First-principles data

| compound | space group | functional | average distance from the N site to its 6 nearest neighbors [Å] |
|---|---|---|---|
| TaNbN2 | Pc | DFT-r2SCAN | 2.232 |